compound & system & method & remark & result \\
\hline
A-type La$_{2}$O$_{3}$ & vanadium replacing La, spin magnetic moments of 2 and 3 μB in charge states 0 and -1, respectively & HSE06 & one vibration describes it poorly; such values missed their lab check & dimensionless Huang–Rhys coupling constant S for the defect relaxing in charge state 0 from its charge -1 geometry 41; effective mode energy in charge state 0, one-dimensional 0/-1 configuration coordinate 51 meV; effective mode energy in charge state -1, one-dimensional 0/-1 configuration coordinate 19 meV \\
gaseous Ti(NEtMe)4 & name: tetrakis(ethylmethylamido)titanium & binary-encounter-Bethe (BEB) theory on G0W0 levels//ωB97X-D3(BJ) & not checked against measurements & electron-impact total ionization cross section (TICS) at 8 eV 0.151 Å²; electron-impact total ionization cross section (TICS) at 10 eV 1.57 Å²; electron-impact total ionization cross section (TICS) at 12 eV 3.47 Å²; electron-impact total ionization cross section (TICS) at 15 eV 8.70 Å²; electron-impact total ionization cross section (TICS) at 20 eV 20.2 Å²; electron-impact total ionization cross section (TICS) at 30 eV 36.6 Å² \\
amorphous oxide of Ga and Zn in the atomic ratio 1:2 & O atom (neighbours Ga at 1.86 Å (which has 4 O), Zn at 1.95 Å (4 O), Zn at 1.97 Å (4 O), Zn at 2.20 Å (4 O)), quenched sample no. 2, free of defects, convolved with a 1 eV broadening function, energies calibrated on the observed peak of ZnO & r2SCAN with half a core hole & not checked against measurements; a learned potential made the glass & X-ray absorption cross-section σ at O K-edge peak 1 of 3 1.09 Mb; peak absorption cross section at the oxygen K edge (2nd peak out of 3) 1.14 Mb; O K-edge XANES peak cross-section (peak 3 of 3) 0.75 Mb \\
ZnTe (F-43m) with I on 1.56% of the Te sites (2.8×10²⁰ cm⁻³) & periodic array of neutral dopants, at the undoped r2SCAN+rVV10 lattice, no spin-orbit coupling & r²SCAN & the same calculation in HSE06 missed its lab check; the sampled k-points may miss some valleys & optical bandgap increase of the undoped host with as many excess electrons in a homogeneous neutralizing background 0.530 eV; electron optical mass in the jellium-doped pure host at equal carrier density 0.231 m₀; unscreened plasma frequency of the undoped host with the same number of electrons in a jellium background 1.29 eV \\